First-principles data

At the PET-OMat-S (machine-learned potential) level, BiSn5In2Ni4 (P-42m, #111) shows an energy of formation of -0.14 eV/atom.
According to r2SCAN, InNi3Mg2 (P63/mmc, #194) has a lattice constant a of 5.101 Å, a lattice constant c of 7.941 Å, a density of 6.301 g/cm³, a mean distance to the nearest neighbour of 2.554 Å and a shortest distance between two atoms of 2.357 Å.
According to sX-LDA, a neutral As antisite on the Al site (next to 2 As and 2 P) in ordered In0.25Al0.75P0.5As0.5 (P-4m2, #115) (supercell size: 32 atoms) has a calculated gap between filled and empty levels of 0.000 eV.
According to r²SCAN+rVV10, the (100) surface of Zr4CoPt (I422) (13.0 Å film) has a density of states within about 0.2 eV of the Fermi level of 1.165 states/eV per atom.